DFT results

Mg₂BeTeSe₂ [P3m1], temperature: 300; r²SCAN+rVV10; phonon thermal conductivity along the c axis at room temperature from r2SCAN Boltzmann transport calculations 14.65 W/(m·K)
trechmannite (AgAsS₂), temperature: 300; r²SCAN+rVV10; phonon thermal conductivity along the c axis at room temperature from r2SCAN Boltzmann transport calculations 0.58 W/(m·K)
Cs₂SnGe [I4̄c2], temperature: 300; DFT (r2SCAN); phonon thermal conductivity along the c axis at room temperature from r2SCAN Boltzmann transport calculations 0.18 W/(m·K)
ZnGa₂GeN₄ [I4̄2m], temperature: 300; DFT (r2SCAN); phonon thermal conductivity along the c axis at room temperature from r2SCAN Boltzmann transport calculations 91.89 W/(m·K)
ScTiO₂(BO₃) [Cc], temperature: 300, grain: 20; DFT (r2SCAN); phonon thermal conductivity along the c axis at room temperature from r2SCAN Boltzmann transport calculations 5.81 W/(m·K)
ZnBe₄Te₄Se [R3m], temperature: 300; DFT (r2SCAN); phonon thermal conductivity along the c axis at room temperature from r2SCAN Boltzmann transport calculations 18.43 W/(m·K)
CdIn2SnP4 [I-4], temperature: 300; r²SCAN+rVV10; phonon thermal conductivity along the c axis at room temperature from r2SCAN Boltzmann transport calculations 24.00 W/(m·K)
Cu₃In₉Se₁₄ [P1], temperature: 300; DFT (r2SCAN); phonon thermal conductivity along the c axis at room temperature from r2SCAN Boltzmann transport calculations 1.60 W/(m·K)
ZnBe2Te3 [I-4m2], temperature: 300, grain: 20; DFT (r2SCAN); phonon thermal conductivity along the c axis at room temperature from r2SCAN Boltzmann transport calculations 14.52 W/(m·K)
SnGeTe₂ [R3m], temperature: 300; r²SCAN+rVV10; phonon thermal conductivity along the c axis at room temperature from r2SCAN Boltzmann transport calculations 1.45 W/(m·K)
Mg2GeO4 [Fd-3m], temperature: 300; DFT (r2SCAN); phonon thermal conductivity along the c axis at room temperature from r2SCAN Boltzmann transport calculations 34.17 W/(m·K); r2SCAN isotope effect P = (κ_pure − κ_nat)/κ_nat on the lattice thermal conductivity at room temperature 4.6 %
Cu₂Ga₄Te₇ [C2], temperature: 300; r²SCAN+rVV10; phonon thermal conductivity along the c axis at room temperature from r2SCAN Boltzmann transport calculations 5.74 W/(m·K)
SrPb₄Se₅ [I4/m], temperature: 300; r²SCAN+rVV10; phonon thermal conductivity along the c axis at room temperature from r2SCAN Boltzmann transport calculations 1.42 W/(m·K)
MgCd₂As₂ [I4₁/acd], temperature: 300; r²SCAN+rVV10; phonon thermal conductivity along the c axis at room temperature from r2SCAN Boltzmann transport calculations 0.82 W/(m·K)
Mg₃CdPo₄ [P4̄3m], temperature: 300; r²SCAN+rVV10; phonon thermal conductivity along the c axis at room temperature from r2SCAN Boltzmann transport calculations 3.43 W/(m·K)
ZnSi₂PN₅ [Cm], temperature: 300, grain: 20; DFT (r2SCAN); phonon thermal conductivity along the c axis at room temperature from r2SCAN Boltzmann transport calculations 40.26 W/(m·K)